First-principles data

formula	space group	method	remark	E_form [eV per atom]
InGa2N2As	P3m1	PBEsol	-	-0.1
Sn2Ge3S2Se3	R3m	MS0	doubtful: it includes the strain energy of another functional's geometry	-0.2